Formula & Space group & Case & Functional & Remark & Result \\
\hline
CaSi & Cmcm & 0.2 at.% excess Ca & r2SCAN + dilute-defect thermodynamics & this method missed its lab check on diffusion in compounds; uses lower magnetic states in which it wasn't relaxed & apparent activation energy for diffusion parallel to c by the Ca vacancy mechanism at 300 °C, formation and migration energies combined 3.99 eV; apparent activation energy for diffusion parallel to c by the Si vacancy mechanism at 300 °C, formation and migration energies combined 0.74 eV; effective activation energy for diffusion along c via the Ca antisite-vacancy pair at 300 °C (formation + migration) 1.44 eV; total effective activation energy along c for diffusion by vacancy pairs (divacancies) at 300 °C, formation plus migration 3.49 eV; effective activation energy of Ca interstitial diffusion along the c axis at 300 °C (formation + migration) 3.78 eV \\
tetragonal Al$_{4}$Ca & I4/mmm & Al-rich by 0.2 at.% & RPBE + dilute-defect thermodynamics & the same calculation in r2SCAN missed its lab check on diffusion in compounds; a lower path may exist & Q$_{eff}$ for basal-plane diffusion via Ca vacancies at 300 °C, E$_{f}$ + E$_{m}$ 2.54 eV; effective activation energy for diffusion in the basal plane via the Al antisite-vacancy pair at 300 °C (formation + migration) 1.61 eV; Q$_{eff}$ for basal-plane diffusion via divacancies at 300 °C, E$_{f}$ + E$_{m}$ 2.24 eV; basal-plane apparent activation energy for diffusion by the Ca interstitial mechanism at 300 °C, formation plus migration 5.24 eV \\
rhombohedral calcium disilicide & R-3m & Ca-rich by 0.2 at.% & RPBE + dilute-defect thermodynamics & the same calculation in r2SCAN missed its lab check on diffusion in compounds; a lower path may exist & apparent activation energy for diffusion parallel to c by the Ca vacancy mechanism at 300 °C, formation and migration energies combined 7.12 eV; apparent activation energy for diffusion parallel to c by the Si vacancy mechanism at 300 °C, formation and migration energies combined 4.59 eV; total effective activation energy along c for diffusion by vacancy pairs (divacancies) at 300 °C, formation plus migration 5.26 eV; effective activation energy of Ca interstitial diffusion along the c axis at 300 °C (formation + migration) 4.53 eV \\